First-principles data

r2SCAN+D4 gives Nd4C2O (space group R-3m) a volume per atom of 21 Å³ per atom.
RPBE gives the (1 1 1) face of cubic niobium chromium nitride (Nb3Cr3N) (space group Fd-3m, no. 227) an E_ads(H) from RPBE of -0.891 eV.
r2SCAN meta-GGA predicts that tetragonal zirconium nickel phosphide (Zr4NiP) (space group I422, no. 97) has a bulk modulus of 131 GPa.
r2SCAN meta-GGA predicts that LaRh3B (space group Pm-3m) (remark: the magnetic order is undecided) has a largest atom-resolved magnetic moment of 0.20 Bohr magnetons, a net magnetization of 0.08 T, an absolute DOS spin polarization at E_F of 30 % and a min(E_non-FM) − E_FM of 2 meV per magnetic atom.
r2SCAN+rVV10 predicts that monoclinic Cd2Zn2Te3Se (space group C2, no. 5) has an elastic shear modulus of 19 GPa and a Young's modulus of 51 GPa.
r2SCAN meta-GGA predicts that monoclinic yttrium iridium oxide (YIrO4) (space group P2_1/c, no. 14) has a calculated min. direct gap of 0.61 eV.
r2SCAN+rVV10 predicts that hexagonal niobium telluride (Nb3Te4) (space group P6_3/m, no. 176) has a net magnetic moment μ of 0.0 μB per atom.
r2SCAN meta-GGA predicts that tetragonal Ta-Cu compound Ta2Cu (space group P4/nmm, no. 129) has a net magnetic moment μ of 0.0 μB per atom.